Task: estimate the hybrid DFT (HSE06) result for monoclinic Na3Hg2PdO6 in C2/m, #12.
Answer: calculated band-gap energy 0.39 eV

Q: What does r2SCAN+U give for tetragonal K2CuNiF6 in P4/mbm, #127?
A: The largest sphere-integrated spin magnetic moment is 1.73 Bohr magnetons, the splitting between spin-up and spin-down bands averaged over the top 1 eV of filled states is 0.027 eV, the average spin splitting within 1 eV above the conduction band minimum is 0.019 eV and the energy of the most stable non-altermagnetic spin configuration with respect to the most stable altermagnetic one is 10 meV per magnetic atom.

Task: estimate the DFT (r2SCAN) result for orthorhombic NiRh4Pt5 in Pmmm, #47.
Answer: electric field gradient V_zz at Ni -2.26 ×10²¹ V/m², η_Q(Ni) 0.81 and magnitude of C_Q(Ni) 8.86 MHz

Task: estimate the r2SCAN with HSE06 band edges result for a vacant Ni site in cubic Ni2Sc2O7 in Fd-3m, #227.
Answer: ZPL (e⁻ capture at q = +1) 1.02 eV, E_rel (e⁻ capture at q = +1) 0.38 eV, average phonon energy ⟨ħω⟩ for electron trapping at a defect of charge +1 44 meV, Huang–Rhys factor S (lower bound, electron capture, q = +1) 8.7, classical activation energy for non-radiative electron capture by a centre of charge +1 0.26 eV and luminescence band maximum for radiative capture of an electron by the defect with charge +1 0.64 eV

Task: estimate the r2SCAN+rVV10 shifted to the HSE06 gap result for C36H22F10 in P-1.
Answer: calculated absorption onset relative to the band gap 0.09 eV and direct absorption coefficient at 589 nm 1.1 per μm

Task: estimate the r2SCAN+rVV10 shifted to the HSE06 gap result for C26H6F10N2 in P-1.
Answer: Abbe no. 9.5

Q: What does r2SCAN + spin-orbit coupling give for hexagonal Ti5VGa3 in P63/mcm, #193?
A: The MAE per unit volume is -0.0002 MJ/m³ and the magnetocrystalline anisotropy energy is -0.0001 meV per magnetic atom.

Q: What does AM05 give for franklinite (ZnFe2O4)?
A: The lattice parameter along the a axis is 8.070 angstrom.
In experiments on it, a = 8.416 Å (spinel).

Task: estimate the hybrid DFT (HSE06) result for the random-alloy phase of CdSiAs1.786P0.214 in I-42d, #122.
Answer: calculated bowing parameter b of the energy gap 0.19 eV

Task: estimate the r2SCAN + spin-orbit coupling result for rhombohedral Ca2GdBiO6 in R3, #146.
Answer: MAE per unit volume 0.011 MJ/m³ and magnetocrystalline anisotropy energy 0.010 meV per magnetic atom

Q: What does r2SCAN with hybrid band edges give for a-Nb0.7Al0.3O2.2 on a GaN substrate (remark: a learned potential made the glass; this method missed its lab check)?
A: The valence band discontinuity ΔE_v (positive if higher in GaN) is 1.421 eV.

Q: What does DFT (r2SCAN) give for Li2AuVO2 in P-3m1?
A: The electric field gradient V_zz at Au is 38.1 ×10²¹ V/m², the η_Q(Au) is 0.01, the magnitude of C_Q(Au) is 503 MHz and the highest zero-field quadrupole resonance frequency of the Au nuclei is 252 MHz.

Q: What does DFT (r2SCAN) give for Fe3Rh2Pt in P4/mmm?
A: The electric field gradient V_zz at Pt is 5.72 ×10²¹ V/m² and the η_Q(Pt) is 0.00.

Q: What does DFT (r2SCAN) give for hexagonal ZrAuZn4 in P6/mmm, #191?
A: The electric field gradient V_zz at Au is -21.2 ×10²¹ V/m² and the η_Q(Au) is 0.00.

Q: What does r2SCAN+rVV10 give for AgTa2Se2S4 in C2/m?
A: The minimum Ta–S interatomic distance is 2.48 angstrom, the minimum Ag–S interatomic distance is 2.49 angstrom and the minimum Ag–Se interatomic distance is 2.59 angstrom.

Task: estimate the r2SCAN+rVV10 result for the NbP (001)/monoclinic HfZrO4 (001) [ferroelectric hafnia (100)] interface.
Answer: interface dipole potential 0.02 eV

Task: estimate the hybrid DFT (HSE06) result for LuTa6Cl18 in R-3.
Answer: calculated E_g^dir 0.71 eV and bandgap calculated with spin–orbit coupling (SOC) 0.68 eV

Q: What does GW (G₀W₀@r2SCAN) give for CuGaCl4 in P-42c?
A: The calculated E_g^dir is 4.56 eV, the bandgap calculated with spin–orbit coupling (SOC) is 4.48 eV and the calculated direct band gap with SOC is 4.50 eV.

Q: What does HSE06 + spin-orbit coupling give for conduction-band electrons in hexagonal K3ScSi2O7 in P63/mmc, #194?
A: The largest ratio of power factor to scattering time at 900 K is 16 ×10¹⁰ W/(m K² s).

Q: What does r2SCAN+rVV10 give for gold-197 Mössbauer spectra of rhombohedral Cs3K2AuSb2 in R-3m, #166?
A: The Au quadrupole splitting is -5.61 mm/s, the electric field gradient V_zz at Au is -52.9 ×10²¹ V/m² and the η_Q(Au) is 0.00.

Q: What does r2SCAN+rVV10 give for ZnSnAs2 (100) covered by GaSb (100), lattice match 3 (remark: not checked against measurements)?
A: The valence band discontinuity ΔE_v (positive if higher in GaSb) is 0.40 eV and the conduction band discontinuity ΔE_c (positive if higher in GaSb) is 0.42 eV.

Q: What does DFT (r2SCAN) give for tetragonal LaY2MgC in P4/mmm, #123?
A: The plasma energy is 1.80 eV, the v_F,rms is 2.62 ×10⁵ m/s, the bulk resistivity × electron mean free path is 42.2 ×10⁻¹⁶ Ω m², the minimum plasma frequency is 1.71 eV, the maximum Drude plasma frequency is 1.84 eV and the figure of merit ρλ along the optimal transport axis is 41.8 ×10⁻¹⁶ Ω m².

Task: estimate the DFT (r2SCAN) result for gold-197 Mössbauer spectra of orthorhombic Mn4AuZnN2 in Amm2, #38.
Answer: Au quadrupole splitting 0.69 mm/s, electric field gradient V_zz at Au 6.31 ×10²¹ V/m² and η_Q(Au) 0.46

Task: estimate the r2SCAN + spin-orbit coupling result for cubic Mn4Al13Si4 in F-43m, #216.
Answer: orbital magnetic moment of manganese with spins along [1 1 −1] 0.009 Bohr magnetons and orbital magnetic moment of manganese with spins along [1 −1 0] 0.009 Bohr magnetons